Calculated properties

With r2SCAN+rVV10, we obtain for NaMgF3(010) [Pnma] grown on SrWO4(001) [I4_1/a] a work of interfacial separation of 1.20 J m⁻², a shortest film–substrate distance of 2.09 Å and an interfacial dipole shift of 0.0478 eV.